compound  case  theory  remark  result
the fcc Ir(111) / one sheet of graphene / fcc Ir(111) junction  listed from the bottom up, matched at 13:16:13 surface cells, strained by up to 0.2%, each crystal's close-packed rows turned from the last one's by 14° then 14°, the two leads aligned, taking the sheet's zigzag rows  PBEsol + Landauer transport  the same calculation in r2SCAN missed its lab check on sharp joins of pure metals; an idealized interface; a layer is distorted or partly rebuilt; a lower structure may exist  RA product 2.07 fΩ m²; mean electron reflectance 79.9 %; conductance per area from the Landauer formula 0.3850 ×10¹⁵ S/m²
Σ3 (112)[1-10] symmetric tilt grain boundary in fcc Ag  -  PBEsol + Landauer transport  the same calculation in r2SCAN missed its lab check; a lower structure may exist  RA product 0.102 fΩ m²; mean electron reflectance 8.11 %; conductance per area from the Landauer formula 0.7947 ×10¹⁵ S/m²
the fcc Cu(111) / about 10 Å of melt-quenched W2N / fcc Cu(111) junction  the lowest in energy of 3 small samples, listed from the bottom up, close-packed rows parallel, the two leads twinned  LAK + Landauer transport  the same calculation in r2SCAN missed its lab check on sharp joins of pure metals; a learned potential made the glass  RA product 2.72 fΩ m²; mean electron reflectance 75.2 %; conductance per area from the Landauer formula 0.2766 ×10¹⁵ S/m²
hcp Ru(0001) / Rh2Si-terminated MnP-type RhSi(101) junction  stacking listed from the bottom, 12:3 coincidence supercell, up to 2.1% strain, close-packed rows aligned  r2SCAN + Landauer transport  this method missed its lab check on sharp joins of pure metals; an idealized interface; may not be converged; sensitive to the cell, as the crystal has few channels  RA product 5.47 fΩ m²; electron reflection coefficient R (mean), bottom Ru side incidence 92.8 %; mean backscattering probability for electrons from the upper RhSi 38.6 %; conductance per area from the Landauer formula 0.1201 ×10¹⁵ S/m²
Σ9 (221)[1-10] symmetric tilt grain boundary in L12 Al3Sc  -  PBEsol + Landauer transport  the same calculation in r2SCAN missed its lab check on pure metals' clean boundaries  RA product 1.72 fΩ m²; mean electron reflectance 49.0 %; conductance per area from the Landauer formula 0.2853 ×10¹⁵ S/m²
the C11b MoSi2(110) / C11b WSi2(110) junction  listed from the bottom up, strained by up to 0.2%, close-packed rows parallel  PBEsol + Landauer transport  the same calculation in r2SCAN missed its lab check on sharp joins of pure metals; an idealized interface; sensitive to the cell, as the crystal has few channels  RA product 1.36 fΩ m²; average reflection probability for electrons incident from the lower MoSi2 9.34 %; mean backscattering probability for electrons from the upper WSi2 20.4 %; conductance per area from the Landauer formula 0.1099 ×10¹⁵ S/m²
Σ19 (116)[1-10] symmetric tilt grain boundary in fcc Ir  -  r2SCAN + Landauer transport  this method missed its lab check; may include another fault beside the boundary; may depend on the cell's size  RA product 0.647 fΩ m²; mean electron reflectance 57.0 %; conductance per area from the Landauer formula 0.8809 ×10¹⁵ S/m²
CsCl-type RuAl(110)/7.9 H atoms per nm²/CsCl-type RuAl(110) junction  bottom-to-top order, close-packed directions parallel  PBEsol + Landauer transport  the same calculation in r2SCAN missed its lab check on sharp joins of pure metals; an idealized interface  RA product 0.236 fΩ m²; mean electron reflectance 24.3 %; conductance per area from the Landauer formula 1.033 ×10¹⁵ S/m²